{"compound": "PtPdSe2TeS", "system": "isolated sheet", "method": "GGA-PBE", "enthalpy of mixing from the two-dimensional end members PtPdSe2S2 and PtPdSe2Te2 of the same structure type [meV/atom]": 7.662}